Simulation summary

| Compound | Symmetry | Case | Functional | Remark | Result |
|---|---|---|---|---|---|
| hafnon (hafnium silicate) | - | P-vacancy pair (P_Si–Va_O), charge 0, spin 1/2, about Cs symmetry, nucleus: Si with 4 O at 1.63 Å, 7.21 Å from the atom with the most spin | HSE06 hybrid DFT | this charge is never the stable one | Voronoi spin population of the atom 0.003 electrons; s contribution to the site's PAW-sphere spin magnetisation 0.001 electrons; integrated p spin density inside the atomic PAW sphere 0.001 electrons |
| CCHCHCHCHC on Al/Ru-terminated RuAl(110) | - | - | rev-vdW-DF2 | - | net QTAIM charge on the adsorbate -1.72 e; adsorbate-induced work function change, one adsorbate per 1.01 nm² -0.62 eV; largest harmonic frequency of the adsorbed species 3032 cm-1 |
| F/Si(100)-(2×1) (1 ML, one F per dimer atom) | - | F atom (bonded to Si of the surface; one of 2 alike) of reacted SF6 (split into F4S (with no bond to the surface) and 2 × F (on Si)), coverage 0.85 per nm² | r2SCAN on r2SCAN+rVV10 geometries | other products may be lower | Bader charge on F in the ground state -0.84 e; Bader charge of F with the core hole (hole charge included) -0.04 e; screening electrons gained by the adsorbate with the core hole (Bader count, which overstates charge transfer) 0.20 |
| monoclinic zirconium dioxide | P2₁/c, no. 14 | Cl-Ga pair (Cl_O–Ga_Zr), charge +1, spin 1/2, on the O site with 3 Zr at a mean 2.09 Å, about C1 symmetry, nucleus: Zr with 7 O at 2.05 to 2.30 Å, 2.05 Å from the atom with the most spin | HSE06 hybrid DFT | this charge is never the stable one | ⁹¹Zr nuclear quadrupole coupling constant (NQCC) 43.7 MHz; EFG asymmetry parameter η 0.84; Voronoi spin population of the atom -0.020 electrons; s contribution to the site's PAW-sphere spin magnetisation -0.003 electrons; integrated p spin density inside the atomic PAW sphere -0.001 electrons; N_d↑ − N_d↓ in the atom's PAW sphere -0.015 electrons |
| the second transition state in the aqueous cleavage of the Si-Si bond of Si(OH)3-SiH2SiH3 (a cluster model of silicon) by F⁻ | - | 3 further explicit waters, etchant at 1 mol/L, associative path; at this point: Si-Si breaks | B3LYP-D4/C-PCM | - | length of the Si–Si bond to the leaving group 3.015 Å; abs(ν_imag) 104 cm-1 |
| non-crystalline HfO₂ with 6.7 surface OH per nm² | - | reaction O-H* + Ta(NtBu)(NEt2)3 → O-Ta(NtBu)(NEt2)2* + HNEt2 (first ligand exchange), 1.19 nm² cell | rev-vdW-DF2//r2SCAN+rVV10 | not checked against measurements; one patch of a glass that a learned potential made; other bonds change too | reaction energy from separated reactants to separated products -1.60 eV; E_rxn with the gaseous product still adsorbed, relative to the separated reactants -2.12 eV; E_des of the gaseous product 0.53 eV |
| InAs(110) at zero adsorbate coverage | - | etch step (*AsH)(*Cl)InCl2 → the surface without it + InCl3(g) (InCl3 leaving; once the site has reacted with 3 HCl), 1.57 nm² cell | r2SCAN+rVV10 | not checked against measurements; it's only for a move to another site | reaction energy with the products still adsorbed 0.00 eV |
| gas-phase reaction MoCp2 + Si(OH)(CH3)(OSiH3)2 → MoH(OSi(CH3)(OSiH3)2)Cp2 | - | second reactant: a molecular model of a silanol beside a methyl; surface modeled: a low-k organosilicate | PBE0-D3(BJ)//ωB97X-D3(BJ) | not checked against measurements | enthalpy of activation at 298 K (singlet pathway, from separated reactants) 17.1 kJ/mol |